DFT results

- pristine ruthenium (0001) substrate, C atom (bonded to 3 H and F) of intact adsorbed CH3F, coverage = 0.99/nm2: r2SCAN on r2SCAN+rVV10 geometries ground-state Bader charge of C 0.44 e, final-state Bader charge of C, including the core-hole charge -0.60 e, number of electrons gained by the adsorbate on core-hole formation from Bader analysis, which overestimates the charge transfer 0.47
- 4H-SiC (#186), O_i defect, 4H polytype, charge -1, spin 1/2, about Cs symmetry, nucleus: Si with 4 C at 1.87 to 1.89 Å, 2.73 Å from the atom with the most spin, mean of 2 alike: hybrid DFT (HSE06) (remark: this charge is never the stable one; probably depends on the cell's size) Voronoi atomic spin population ρ 0.055 electrons, s contribution to the site's PAW-sphere spin magnetisation 0.002 electrons, p-orbital spin population in the atom's PAW sphere 0.004 electrons, integrated d spin density inside the atomic PAW sphere 0.011 electrons
- alpha-Al2O3 (R-3c), C on O's site, charge +3, spin 1/2, about C1 symmetry, nucleus: Al with 5 O at 1.85 to 1.97 Å and 1 C at 2.18 Å, 2.18 Å from the atom with the most spin: hybrid DFT (HSE06) ²⁷Al C_Q 5.20 MHz, asymmetry parameter of the electric-field-gradient (EFG) tensor 0.15, Voronoi atomic spin population ρ 0.030 electrons, s contribution to the site's PAW-sphere spin magnetisation 0.002 electrons, p-orbital spin population in the atom's PAW sphere 0.009 electrons, integrated d spin density inside the atomic PAW sphere 0.008 electrons
- gaseous NbH5, name: niobium pentahydride: binary-encounter-Bethe (BEB) theory on Hartree-Fock orbitals with an ωB97M-V threshold (remark: not checked against measurements; Hartree-Fock's electronic state may differ from DFT's) total cross section for ionization by electron impact at 100 eV 7.01 Å², total cross section for ionization by electron impact at 200 eV 5.36 Å², total cross section for ionization by electron impact at 500 eV 3.06 Å², total cross section for ionization by electron impact at 1000 eV 1.84 Å²
- gas-phase EI fragmentation C2H4 + e⁻ → [C2H3]⁺ + H + 2e⁻, parent molecule: ethylene: PBE0-D3(BJ)//ωB97X-D3(BJ) thermodynamic energy threshold E_thr at 0 K 13.25 eV
- polar orthorhombic (Pca21) ZrO2 with In on 6.25% of the cation sites and Ta on 6.25% of the cation sites, stress-free, one quasi-random Zr28In2Ta2O64 cell, uniform polarization reversal with the polar and spacer layers swapping roles: HSE06 on r2SCAN+rVV10 geometries (remark: not checked against measurements; may be too low, as this method's own top may lie elsewhere; another path to the same state is lower) polarisation switching barrier 35.0 meV per formula unit
- H-terminated Si0.5Ge0.5(100)-(2×1) with one H per dimer atom, etch step (*Si)2SiF2 + HF(g) + H2O(g) → (*Si)SiF3 + *SiH + H2O(g) (HF breaking the Si-Si back bond, with H2O as the proton's relay; once the site has reacted with 1 HF), attack on the 2.35 Å bond of Si, initial distances to F, F, Si and Si of 1.60, 1.61, 2.34 and 2.35 Å respectively, 1.22 nm² slab cell: rev-vdW-DF2//r2SCAN+rVV10 (remark: not checked against measurements; one random arrangement of the alloy) E(slab with both reactants co-adsorbed) − E(slab) − ΣE(isolated molecules) -0.81 eV, E_rxn (non-interacting products minus non-interacting reactants) -1.10 eV, ΔE (separated reactants → adsorbed products) -1.23 eV, energy required to desorb the volatile reaction product 0.13 eV
- the gas-phase ion-pair formation e⁻ + Ta(NtBu)(NH2) → Ta(NH2)⁻ + NtBu⁺ (rearranged) + e⁻: ωB97M-V//ωB97X-D3(BJ) (remark: not checked against measurements) thermodynamic energy threshold E_thr at 0 K 11.57 eV
- SiO2/Si0.75Ge0.25(110) strained to Si, Si dangling bond (backed by three Si, a centre of the Pb family) near the interface, 1.0 Å into the Si0.75Ge0.25 from interface 1, Fermi level at the VBM of Si0.75Ge0.25, against H2 molecules: hybrid DFT (HSE06) (remark: one site in one model; not checked against measurements) defect formation energy with the hydrogen-passivated site as the starting structure, charge +1 1.32 eV, defect formation energy with the hydrogen-passivated site as the starting structure, charge 0 1.17 eV, defect formation energy with the hydrogen-passivated site as the starting structure, charge -1 1.81 eV
- process 1/4 Ir4F20 (solid) → IrF5 (gas), hypothetical molecular crystal built by substitution into the Rh analogue's structure, P21/c, 2 f.u. per primitive cell: rev-vdW-DF2 (remark: this method missed its lab check on differences between like compounds; probably too high, as the crystal has no thermal expansion or disorder; the crystal's vibrations may need more k-points) ΔS_sub(298 K, 1 bar) 212 J/(mol K)
- TaLiO3 (#161), LiNbO3-type crystal, [2-1-10] tensile test, cell otherwise free to relax: DFT (PBEsol) (remark: the same calculation in r2SCAN missed its lab check) ideal tensile strength (first maximum of the true stress) 12.1 GPa
- HfO2 with the monoclinic P21/c structure, Mg acceptors on 3.12% of the cation sublattice, O-site vacancies (1.56%) providing charge compensation, ε_xx = ε_yy = -1% referred to the polar phase's (001) plane, this phase's own lowest-energy orientation, one SQS realization, Hf31MgO63: HSE06 on r2SCAN+rVV10 geometries (remark: not checked against measurements) theoretical band gap (counting any defect levels) 5.64 eV
- diamond-cubic Ge (Fd-3m), Pd on Ge's site: hybrid DFT (HSE06) (remark: an unsure finite-size correction; spin-orbit coupling matters here, and is left out; less sure for a partly filled d or f shell; this method missed its lab check) (0/-) CTL above the VBM 0.47 eV, (0/-) CTL below the CBM 0.29 eV
- reaction Al(CH3CH(CH2)CH3)3(g) + CoH(PF3)4(g) → CoAl(s) + 3 CH3C(CH2)CH3(g) + 4 PF3(g) + 2 H2(g): r2SCAN+rVV10//rev-vdW-DF2 (remark: this method missed its lab check, putting depositions too far uphill) electronic reaction energy ΔE_r 4.11 eV, ΔG_rxn (200 °C, each gas at 1 bar) -1.63 eV, ΔG_rxn (300 °C, each gas at 1 bar) -2.68 eV, ΔG_rxn (400 °C, each gas at 1 bar) -3.72 eV
- boron-doped wurtzite Al0.67Sc0.33N (8.33% of cation sites), cell and ions relaxed to zero stress, single Al28Sc16B4N48 SQS cell: DFT (LDA) (remark: not checked against measurements) lattice constant a 3.229 Å, c lattice parameter 4.837 Å
- cyclo[C(O)CHCHCHCHCHCHCH] adsorbed on Cu(111): rev-vdW-DF2 net charge of the adsorbed species by Bader analysis -0.96 e, adsorbate-induced work function change, one adsorbate per 0.9 nm² -0.75 eV, highest harmonic vibrational frequency of the adsorbate 3056 cm⁻¹
- rutile TiO2 supercell (8 formula units) with 1 Al substituting for Ti and 1 Cl for O, most stable configuration found, cell and ions fully relaxed, Cm symmetry, ideal rutile axes (a ≤ b): DFT (PBEsol) (remark: not checked against measurements; undoped rutile TiO2 comes out much too soft; includes local shifts around the defects) average polar displacement of Ti along a 0.091 Å, mean polar displacement Δ_Ti along b 0.091 Å, average polar displacement of Ti along c 0.056 Å
- amorphous indium gallium zinc oxide with an atomic ratio of In:Ga:Zn = 5:1:3, In atom (neighbours O at 2.08, 2.15, 2.18, 2.22, 2.31 and 2.37 Å; nearest metal Zn at 3.01 Å; 2.67 Å from the defect) at interstitial H (charge 0; as H on metal; nearest metals Zn at 1.7 Å, In at 2.7 Å, In at 2.9 Å, Zn at 2.9 Å and In at 3.5 Å): HSE06 on r2SCAN geometries (remark: a learned potential made the glass; the structure isn't a minimum in HSE06; this method's Ga and In couplings were 30 to 70% too small in two measured radicals; the isotropic part lacks core polarization; this form is never the stable one in HSE06) isotropic hyperfine parameter a for In-115 -83.5 MHz, ¹¹⁵In A-tensor principal value (smallest by absolute value) -81.4 MHz, principal value of A(¹¹⁵In) with the second-largest magnitude -83.4 MHz, principal value of A(¹¹⁵In) with the largest magnitude -85.7 MHz
- amorphous SiO2 between Ru(0001) electrodes with 1.1 more O per nm², mean line of the regular Ru atoms inside the electrode in a stack: PBEsol on r2SCAN geometries (remark: one small model of the interface) standard deviation of the site-resolved initial-state Ru 3d XPS shifts 0.02 eV
- amorphous In-Zn oxide (In:Zn = 1:3), Zn atom (bonded to 4 O; 2.68 Å from the defect) at an O vacancy holding one H (charge +1; as H on metal; the missing O was bonded to 1 In and 3 Zn; nearest metals Zn at 1.7 Å, In at 2.1 Å, Zn at 2.2 Å, Zn at 2.5 Å and Zn at 3.1 Å): DFT (r2SCAN) (remark: such values missed their lab check; a learned potential made the glass) ⁶⁷Zn quadrupole coupling C_Q (eQV_zz/h) 14.7 MHz, EFG tensor asymmetry 0.45
- free-standing (011) slab of polar orthorhombic (Pca21) ZrO2 with 8 cation layers, polar axis [001], NH3-covered surfaces (1 NH3/38 Å² each): r2SCAN+rVV10 (remark: not checked against measurements; it may have no barrier to the lower form; sensitive to the arrangement of H; only metastable; the k-mesh can miss a band edge) electron affinity from the bulk CBM at the positive polar surface 1.19 eV, EA (bulk band edge, negative polar face) 3.13 eV
- M-phase (P21/c) HfO2 (100) film with 6 layers of metal ions and vacuum on both sides, 3 H2O adsorbed on each surface per 27 Å² cell: LDA on r2SCAN+rVV10 geometries (remark: not checked against measurements) ΔE vs. bulk m-phase (P21/c) and free H2O at 0 K -271.1 meV per cation
- beta-Si3N4, C_N–C_Si center, charge +1, C1 symmetry, local vibrational mode: the highest of 4, in a phonon gap: DFT (r2SCAN) (remark: its lab check passed, but had no case like this; the structure may be metastable in r2SCAN) harmonic vibrational frequency shift on substituting ¹³C for both ¹²C atoms of the defect -4.9 cm⁻¹, Δω_harm (¹⁴N → ¹⁵N at a nearby N site) -7.3 cm⁻¹
- clean (0001) surface of cobalt, MoCl5 adsorbed on a full inhibitor layer of 3-hexyne (bound by hexyne → C6H9* + ½ H2; 3.4 per nm²), lateral cell area: 1.47 nm²: transition-state theory on r2SCAN+rVV10 (remark: not checked against measurements; each molecule is taken to wait as the bound ion; the adsorbed precursor is ionized, so this holds only at about one per cell; with estimated vibrations) molecular desorption activation energy from the local Arrhenius slope at 400 °C 1.67 eV, lg(A/s⁻¹) for desorption of the undissociated molecule, T = 400 °C 16.8, log10[k_des,mol (s⁻¹)] at 250 °C 0.7, log10[k_des,mol (s⁻¹)] at 400 °C 4.3, log10[k_des,mol (s⁻¹)] at 550 °C 6.6